Simulation summary

With r2SCAN+rVV10, we obtain for a top Cr atom (originally bonded to 5 O) carrying 3 CH3COO (the surface has 3 H on its O atoms) on Cr<sub>2</sub>O<sub>3</sub>(01-12) at zero adsorbate coverage (A = 1.32 nm² per surface cell) (remark: a state may be metastable) a net Bader charge on the Cr atom of 1.87 e, a combined Bader charge of the ligands of -2.08 e, an outward displacement of the Cr atom of 1.16 Å, a bond length from the Cr atom to its nearest bonded surface atom of 1.89 Å and a no. of Cr-surface bonds left of 3. With r²SCAN, we obtain for Cr in an interstitial position (Cr<sub>i</sub>) in monoclinic GaAl<sub>7</sub>N<sub>8</sub> [#8] (ordered alloy) a QTAIM charge of the Cr atom with the defect in the -2 charge state of 0.53 e.